Computed values

We ran rev-vdW-DF2 on bond scission in AlH(CH3)2* giving AlH(CH3)* and CH3* on the Al-terminated (110) facet of Al3Ti bearing 17.1 Al adatoms per nm² (1.4 nm² surface supercell) (remark: the barrier may be too high, as the path starts above the reactants' lowest state) and found that its transition-state Al–C bond length for the bond being broken is 2.46 Å, its magnitude of the imaginary frequency at the transition state in the rigid-slab approximation is 95 cm-1, its net Bader charge of the adsorbate at the transition state is -0.89 e and its ZPE difference between transition state and initial state is -0.03 eV.
When the reaction Al(CH3)2Cl* → Al(CH3)Cl* + CH3* on Al-terminated γ-TiAl(110) precovered with 7.3 Br per nm² (1.37 nm² cell) is calculated with rev-vdW-DF2 (remark: the layer has a lower arrangement that the search missed; the barrier may be too high, as the path starts above the reactants' lowest state; the surface itself rearranges; may include a further rebuilding of the surface), the transition-state Al–C bond length for the bond being broken is 2.49 Å, the magnitude of the imaginary frequency at the transition state in the rigid-slab approximation is 100 cm-1, the net Bader charge of the adsorbate at the transition state is -0.06 e and the ZPE difference between transition state and initial state is -0.01 eV.
When the reaction Al(C2H5)3* → Al(C2H5)2* + C2H5* on Al-terminated D023-ZrAl3(110) is calculated with rev-vdW-DF2 (remark: it probably has a faster way to split; the saddle is mainly another motion than the bond's breaking; a reactant or product has no intact minimum; further bonds break past the saddle), the transition-state Al–C bond length for the bond being broken is 2.21 Å, the magnitude of the imaginary frequency at the transition state in the rigid-slab approximation is 153 cm-1, the net Bader charge of the adsorbate at the transition state is -0.97 e and the ZPE difference between transition state and initial state is -0.01 eV.